Calculated properties

Formula; Symmetry; Case; Method; Remark; Formation energy relative to that of Ga's most stable site (extreme Co-rich limit, where a native defect costs no energy) [eV]; Formation energy relative to that of Ga's most stable site (extreme Si-rich limit, where a native defect costs no energy) [eV]; Formation energy relative to that of Ga's most stable site (chemical potentials midway between their two extremes) [eV]
CoSi2; #225; additional atom of gallium, occupying a Co site after displacing its Co atom; RPBE; "not checked against measurements; probably only metastable against splitting into two defects"; 1.26; 1.01; 1.04